monoclinic Li2YbGeOS3 (space group Cm, #8) by r2SCAN => Yb 5d electron count per atom (filled states) 1.0, centroid of the occupied Yb 5d PDOS (E_VBM = 0) -5.04 eV, Yb 4f electron count per atom (filled states) 13.9, centroid of the occupied Yb 4f PDOS (E_VBM = 0) -0.07 eV, Ge 4s electron count per atom (filled states) 1.0, centroid of the occupied Ge 4s PDOS (E_VBM = 0) -11.35 eV
Sc2GaB2 (space group Cmmm) by r2SCAN => avg. Bader vol. (Sc) 10.4 Å3, avg. Bader vol. (Ga) 21.5 Å3, avg. Bader vol. (B) 12.1 Å3